Simulation summary

compound; system; method; remark; core-level Cl 2p3/2 binding-energy shift (relative to Cl bonded to Si in gaseous Si2Cl6) [eV]
Si0.5Ge0.5(100) slab with one Si-bound OH and one Ge-bound H per dimer, alternating between the two sides of the row; "Cl atom (in Cl5Si2; bonded to Si; one of 5 alike) of the adsorbed product of the step O-H* + Si2Cl6 → O-Si(SiCl3)Cl2* + HCl (SiCl3 = trichlorosilyl), surface concentration Γ = 0.82 nm⁻²"; PBEsol ΔSCF on r²SCAN+rVV10 geometries; "not checked against measurements; one random arrangement of the alloy; the product may have lower forms"; -1.62